[HISS] interstitial H near the interface of SiO2 on Si0.75Ge0.25(110) strained to Si, 0.1 Å into the Si0.75Ge0.25 from interface 2, bonded to 2 Si at charge +1, bonded to 1 Si at charge -1 (remark: one site in one model; a metastable level in HSE06; the same calculation in HSE06 missed its lab check): defect transition level (0/-1) above EV of Si0.75Ge0.25 = 0.47 eV